Simulation summary

one-shot HSE06 on r2SCAN+rVV10 orbitals and geometries gives a free-standing (101) film of 4 cation layers cut from anatase (I41/amd) TiO2 (2×1 cell, with 4 HF taken up on each face per 39 Å² cell) (remark: not checked against measurements; these methods wrongly put other TiO2 phases below rutile) a total energy minus the energies of bulk rutile (P42/mnm) and isolated HF at 0 K of -381.3 meV per cation and a relative energy of the corresponding bulk phase (bulk rutile, P42/mnm, taken as zero) of -90.5 meV per cation.